At the DFT-HSE06 level, ScCrO3 (Pnma) shows a calculated E$_g$^dir of 4.34 eV.
According to DFT-r2SCAN, Fe5 Ga7 Nd1 (Imm2) has a B$_0$ of 109 GPa.
At the DFT-r2SCAN level, O6 Pb2 Pt1 (Pnnm) shows a theoretical density of 9.39 g cm⁻³, an energy relative to the most stable decomposition products of 18 meV/atom and an E$_{coh}$ per atom of 4.02 eV/atom.
According to r2SCAN+U, CaNiGe2O6 (C2/c) has a B$_0$ of 114 GPa.
At the DFT-r2SCAN level, P1 Pb2 Pd3 (Cmc2$_1$) shows a ΔE$_f$ of -0.38 eV/atom.
At the DFT-r2SCAN level, Fe1 Pt2 Ti1 (I4/mmm) shows a B$_0$ of 219 GPa.
According to DFT-r2SCAN, Ba3VO6 (Cmc21) has a G of 19 GPa and a Young's modulus E of 50 GPa.
According to DFT-r2SCAN, a neutral missing zinc atom (VZn) in In1 Pd1 Zn1 (Cmcm) has a total magnetic moment change ΔM upon vacancy formation of 0.00 Bohr magnetons.